Calculated properties

formula, space group, system, functional, remark, result
o-phase Hf0.5Zr0.5O2(100) on an amorphous SiO2 layer, -, Si atom (bonded to 4 O at 1.59 to 1.63 Å; 7.3 Å from the defect's centre; 0.6 Å into the amorphous SiO2 from the interface) at interstitial H (charge +1; 2.1 Å into the amorphous SiO2 from the interface) in a stack, r2SCAN ΔSCF on HSE06 geometries, atoms' shifts narrowly missed their lab check; one small model of the interface; the alloy is an ordered stand-in; the frozen core made Si's shifts 12% too large in test molecules, core-level Si 2p binding-energy shift (relative to the mean line inside the amorphous SiO2 without the defect) -0.59 eV
Re, "P63/mmc, No. 194", Pt dissolved, optB86b-vdW on r2SCAN geometries, the same calculation in r2SCAN missed its lab check on differences between solutes, "equilibrium activation energy of diffusion by vacancies, from its most stable site 5.37 eV"
MoS2 (N = 6) in the AbA–CaC–BcB–CaC–AbA–BcB stacking order, -, "atomic planes listed from the bottom, A/B/C for anions and a/b/c for cations", optB86b-vdW, not checked against measurements; this method probably binds layers somewhat too strongly, interlayer binding energy (per interface) 25.23 meV/Å²
Pd_6 cluster on a 1T-SnS2 monolayer, -, most favorable stacked or standing-up configuration, r2SCAN+rVV10, -, shortest Pd-Pd distance within the cluster 2.58 Å; shortest distance to a surface S atom 2.25 Å; net Bader charge on the cluster 0.69 e; net Hirshfeld spin moment on the cluster 0.0 μB; adhesion energy against the free cluster frozen in this shape (positive if bound) 9.31 eV
amorphous In-Ga-Zn oxide (In:Ga:Zn = 1:3:6), -, "O atom (neighbours Zn at 1.94 Å (which has 4 O), Zn at 1.96 Å (4 O), Zn at 1.97 Å (4 O), In at 2.36 Å (6 O)), defect-free, quenched sample 8", LAK ΔSCF on r2SCAN geometries, not checked against measurements; a learned potential made the glass, core-level O 1s binding-energy shift (relative to its element's mean in the defect-free film) -0.42 eV
gaseous Si(OMe)3(OCH2CF3), -, "name: trimethoxy(2,2,2-trifluoroethoxy)silane", G0W0@ωB97X-D3(BJ)//ωB97X-D3(BJ), -, "binding energy of occupied level 19 (counted from the highest, with levels of like energy grouped) 18.4 eV; binding energy of occupied level 20 (counted from the highest, with levels of like energy grouped) 19.2 eV"
added Mg atom in a-Pd80Si20, -, "relaxation started from the biggest holes in the network, averaged over sites", r2SCAN, a learned potential made the glass, Bader charge of Mg (at the easiest hop's saddle) 1.60 e; Bader volume of Mg (at the easiest hop's saddle) 5.4 Å³; magnetic moment of Mg (at the easiest hop's saddle) 0 μB; distance from Mg to its nearest atom (at the easiest hop's saddle) 2.49 Å
shorted metal-ferroelectric-metal structure of Pca2_1 Hf0.5Zr0.5O2(001) with Ti-terminated TiN(111) as top and bottom electrodes, -, "8 cation planes thick, ordered alloy, rock-salt TiN strained to fit the film, single domain, polarization counted from cubic fluorite, with Sn in place of all the outermost cations at its top interface, polarized away from the top interface", r2SCAN+rVV10, not checked against measurements; the film became distorted at an interface, mean out-of-plane polar cation-anion offset in the bulk 0.29 Å
reaction Hf(N(CH3)2)2Cp(NH)* → Hf(N(CH3)2)2(Cp)* + NH* on Hf/N-terminated HfN(100), -, -, harmonic transition-state theory on RPBE//rev-vdW-DF2, "the barrier may be far too high, as the path may not begin at the reactant's lowest pose; only an estimate, as no saddle converged", "log10 of the forward rate constant in s⁻¹ (200 °C) -5.5; log10 of the forward rate constant in s⁻¹ (300 °C) -2.2; log10 of the forward rate constant in s⁻¹ (400 °C) 0.1; log10 of the backward rate constant in s⁻¹ (300 °C, per site at unit coverages) 6.3"
gas-phase protonolysis CpIr(cod) + N2H4 → Ir(NH2NH)(cod) + CpH, -, "cod: 1,5-cyclooctadiene", ωB97X-D3(BJ), -, Ir-N distance (new bond in the first product) 2.01 Å; Ir-N Mayer bond order (new bond in the first product) 1.26; Hirshfeld charge on the Ir in the first product 0.14 e; H-C distance (new bond in the second product) 1.11 Å; H-C Mayer bond order (new bond in the second product) 0.92
Al(CH3)2Cl + CH3CH2OH → Al(CH3CH2O)(CH3)Cl + CH4 (gas-phase protonolysis), -, -, ωB97M-V//ωB97X-D3(BJ), -, reaction enthalpy at 298 K -140.1 kJ/mol; Gibbs energy of reaction at 100 °C and 1 bar -128.5 kJ/mol; Gibbs energy of reaction at 200 °C and 1 bar -124.8 kJ/mol; Gibbs energy of reaction at 300 °C and 1 bar -120.9 kJ/mol; Gibbs energy of reaction at 400 °C and 1 bar -116.8 kJ/mol
rutile TiO2, -, "Os_Ti, charge +3, spin 1/2, about D2h symmetry, nucleus: Ti with 6 O at 1.85 to 2.07 Å, 3.07 Å from the atom with the most spin, mean of 2 alike", HSE06, "not checked against measurements; the sign means little, as η is near 1", quadrupole coupling eQVzz/h of ⁴⁷Ti 12.1 MHz; field-gradient asymmetry η 0.93